{"formula": "Cd2SnO4", "sg": "Pbam", "case": "neutral Sn antisite on the Cd site (SnCd), 28 atoms per supercell, pure elements as reference", "xc": "SevenNet-l3i5+D3(BJ) (machine-learned potential)", "formation energy E_f [eV]": 0.39}
{"formula": "Ga4NP3", "sg": "P-4m2", "case": "neutral P-on-N antisite, 32-atom cell, from the pure elements", "xc": "LDA", "remark": "doubtful: it includes the strain energy of another functional's geometry", "formation energy E_f [eV]": -0.43}
{"formula": "Nb2CN", "sg": "P3m1", "case": "neutral H interstitial (H_i), 36 atoms per supercell, pure elements as reference", "xc": "PW91", "remark": "doubtful: it includes the strain energy of another functional's geometry", "formation energy E_f [eV]": -0.44}
{"formula": "LaPb3", "sg": "P4/mmm", "case": "neutral La-site vacancy (VLa), (001) biaxial strain ε = +1%, 32-atom cell, La-rich limit", "xc": "PBEsol", "formation energy E_f [eV]": 2.43}
{"formula": "Zr3WMo2N6", "sg": "P1", "case": "neutral W antisite on the Mo site (WMo) (site 2 of 2), 36 atoms per supercell, pure elements as reference", "xc": "PET-OMAD-S (machine-learned potential)", "formation energy E_f [eV]": 0.60}
{"formula": "NbSi2", "sg": "P3212", "case": "neutral H interstitial, 27-atom cell, Nb-rich", "xc": "SevenNet-0 (machine-learned potential)", "formation energy E_f [eV]": 1.06}
{"formula": "PdSeS", "sg": "Pca21", "case": "neutral Pd-site vacancy (VPd), 24 atoms per supercell, pure elements as reference", "xc": "LDA", "remark": "doubtful: it includes the strain energy of another functional's geometry", "formation energy E_f [eV]": 1.72}
{"formula": "Pt3Ni5Si8", "sg": "Cm", "case": "neutral Ni-site vacancy (VNi) (site 4 of 4), 32 atoms per supercell, pure elements as reference", "xc": "SevenNet-l3i5 (machine-learned potential)", "formation energy E_f [eV]": 1.38}
{"formula": "ordered RuGe0.25Si0.75", "sg": "R3", "case": "neutral Si-site vacancy (VSi), 32 atoms per supercell, pure elements as reference", "xc": "rev-vdW-DF2", "remark": "doubtful: it includes the strain energy of another functional's geometry", "formation energy E_f [eV]": 2.76}
{"formula": "BaSrTi2O6", "sg": "P4mm", "case": "neutral H interstitial (H_i), 30 atoms per supercell, pure elements as reference", "xc": "PET-OMat-S (machine-learned potential)", "formation energy E_f [eV]": 0.77}
{"formula": "Pb2ZrTiO6", "sg": "Pmm2", "case": "neutral O vacancy (next to 1 Ti and 1 Zr), 30-atom cell, from the pure elements", "xc": "AM05", "remark": "doubtful: it includes the strain energy of another functional's geometry", "formation energy E_f [eV]": 5.15}
{"formula": "ordered Zr0.5Ti0.5Si2", "sg": "Amm2", "case": "neutral Si-site vacancy (VSi) (site 3 of 4), 30 atoms per supercell, pure elements as reference", "xc": "r²SCAN+SOC", "remark": "doubtful: it includes the strain energy of another functional's geometry", "formation energy E_f [eV]": 1.48}